| Formula | Space group | Case | Method | Remark | Surface energy σ [J/m2] |
|---|---|---|---|---|---|
| InBi | P-6m2 | (11-20) surface, 5.1 Å film | r2SCAN+SOC | - | 0.28 |
| As1 Ba2 Pt6 Si1(11$\bar{2}$0) surface | R$\bar{3}$m, No. 166 | 10.0-Å-thick slab | HSE | doubtful: it includes the strain energy of another functional's geometry | 0.87 |
| Co2 Ni1 Si5 V1(11$\bar{2}$0) surface | P3m1, No. 156 | 3.8-Å-thick slab | HSE | doubtful: it includes the strain energy of another functional's geometry | 2.06 |
| PdPS | P213 | (001) surface, 8.7 Å film | rMS-RPBEl | doubtful: it includes the strain energy of another functional's geometry | 0.24 |
| zinc titanium nitride(010) surface | Pna2$_1$, No. 33 | 9.7-Å-thick slab | r2SCAN+rVV10 | - | 2.01 |
| Au2 In2 Sn1(010) surface | P2$_1$/m, No. 11 | 9.4-Å-thick slab | PET-OMAD-S (machine-learned potential) | - | 0.69 |
| Mo1 Ta1(110) surface | I4/mmm, No. 139 | 11.2-Å-thick slab | CHGNet 0.3.0 (machine-learned potential) | - | 2.27 |
| LaZrCu | Cmcm | (001) surface, 4.9 Å film | BLYP | doubtful: it includes the strain energy of another functional's geometry | 0.92 |
| Co1 Ni3 Pt2(010) surface | Cm, No. 8 | 7.9-Å-thick slab | DFT-LDA | doubtful: it includes the strain energy of another functional's geometry | 2.91 |
| As1 Be2 P1 Sr1(100) surface | I4mm, No. 107 | 5.6-Å-thick slab | HSE | doubtful: it includes the strain energy of another functional's geometry | 1.08 |
| YCuBi2 | P4/nmm | (100) surface, 9.0 Å film | HSE | doubtful: it includes the strain energy of another functional's geometry | 0.71 |
| La2 P1 Pd6(0001) surface | R$\bar{3}$m, No. 166 | 5.7-Å-thick slab | r2SCAN+SOC | - | 1.04 |